Computed values

BrI$_3$Pu in #74 | r2SCAN+rVV10 | computed band gap: 0.31 eV
Ba$_5$AlMo$_2$O$_{11}$ (barium aluminum molybdenum oxide) in #62 | HSE | computed band gap: 1.69 eV
Am$_3$O$_3$Sb in #12 | HSE | computed band gap: 0.00 eV
Ag$_3$NiF$_7$ (silver nickel fluoride) in #12 | HSE | computed band gap: 1.13 eV
As$_2$O$_6$Sr in #193 | HSE | computed band gap: 5.57 eV
RbPb$_2$NpBr$_8$ (rubidium lead neptunium bromide) in #10 | HSE | computed band gap: 3.01 eV
CsHTe in #38 | HSE | computed band gap: 1.25 eV
Br$_2$ClHRb$_4$ in #10 | HSE | computed band gap: 4.68 eV
Y-Pd-Cu-Ga compound YPdCu$_2$Ga$_4$ in #166 | r²SCAN | computed band gap: 0.00 eV
Co3Ir in Pm-3m | r²SCAN | computed band gap: 0.00 eV
AsCoMn$_3$P$_3$ in #6 | r²SCAN | computed band gap: 0.00 eV
Mg6Rh5Sn in Immm | r²SCAN | computed band gap: 0.00 eV
Y3ScIn12 in P4/mmm | r²SCAN | computed band gap: 0.00 eV
C15H12O2 in P21 | HSE | computed band gap: 4.89 eV
AgIn$_5$O$_8$ (silver indium oxide) in #216 | HSE | computed band gap: 0.30 eV
C$_{14}$H$_{12}$N$_2$O$_3$ in #2 | HSE | computed band gap: 3.70 eV